First-principles data

Compound & Space group & Case & Functional & Remark & Result \\
\hline
α-cristobalite SiO2(101) with 4.9 single silanols per nm² & - & band of the rock of NH2 bonded to Hf (mixed with the Hf-N stretch of NH2 bonded to Hf; 2 modes per cell) at the reacting site after the step O-HfBr3* + NH3 → O-HfBr2(NH2)* + HBr (earlier: HfBr4 binds at O-H and loses Br as HBr), 1.6 nm² cell & r²SCAN+rVV10 & such values missed their lab check in r2SCAN+rVV10; the product may have lower forms; less sure, as it couples to atoms that were held & harmonic wavenumber (intensity-weighted mean) 598 cm-1; harmonic wavenumber with D in place of H 491 cm-1 \\
β-Si3N4(0001) with 6.0 NH2 and 6.0 NH per nm² & - & band of the antisymmetric N-H stretch of weakly hydrogen-bonded NH2 bonded to Si (5 modes per cell) at the reacting site before the step Ru(dmbd)(CO)3 → Ru(dmbd)(CO)2* + CO (dmbd = 2,3-dimethylbutadiene), 1.5 nm² cell & DFT-PBEsol & such values missed their lab check in r2SCAN+rVV10 & harmonic wavenumber (intensity-weighted mean) 3509 cm-1 \\
hydroxylated α-Al2O3(0001), with 15.3 bridging OH per nm² & - & band of the O-H stretch of hydrogen-bonded OH bonded to two Al (one mode per cell) at the reacting site after the step O-H* + O-Hf(OH)3* → (O)2Hf(OH)2* + H2O (earlier: HfCl4 binds at O-H and loses Cl as HCl, then H2O replaces the grafted group's Cl with OH, releasing HCl (three times)), 1.4 nm² cell & DFT-PBEsol & such values missed their lab check in r2SCAN+rVV10; the product may have lower forms & harmonic wavenumber 3313 cm-1 \\
otherwise H-passivated (110) surface of Si & - & band of the bend of SiH bonded to three Si (mixed with the bend of SiH bonded to Ge and two Si; one mode per cell) beside the reacting site before the step SiH2Cl2(g) → SiHCl2* + H* (at two bonded surface atoms (bare Ge and bare Ge)), 1.3 nm² cell & rev-vdW-DF2 & - & harmonic wavenumber 617 cm-1 \\
wurtzite GaN & P63mc & B on Ga's site next to interstitial N, charge 0, Cs symmetry, local vibrational mode: the 9th highest of 10, in a phonon gap & DFT (r2SCAN) & its lab check passed, but had no case like this & harmonic wavenumber 416 cm-1; harmonic wavenumber (¹⁵N in place of ¹⁴N at the defect's N) 415 cm-1; harmonic wavenumber (¹⁰B in place of ¹¹B at the defect's B) 419 cm-1; harmonic wavenumber (¹⁵N in place of ¹⁴N at an N 1.66 Å from the defect's B) 411 cm-1 \\
4H-SiC & - & Sc$_\text{Si}$–Be$_\text{Si}$, 4H polytype, charge -1, C1 symmetry, local vibrational mode: the only one, mostly of atoms other than the defect's Be, in a phonon gap & RPBE at r²SCAN's lattice & its lab check passed, but had no case like this; the structure may be metastable in r2SCAN; the structure changed as it relaxed & harmonic wavenumber (96-site cell, one k-point) 694 cm-1 \\
hydroxylated ($\bar{1}$11) surface of monoclinic HfO$_2$ with 2.3 terminal OH/nm² and 2.3 bridging OH/nm² & - & band of the antisymmetric deformation of CH3 bonded to C (4 modes per cell) at the reacting site after the step O-H* + AlEt3 → O-AlEt2* + C2H6, 1.3 nm² cell & r²SCAN+rVV10 & such values missed their lab check in r2SCAN+rVV10; the product may have lower forms & harmonic wavenumber (intensity-weighted mean) 1483 cm-1; harmonic wavenumber with D in place of H 1070 cm-1 \\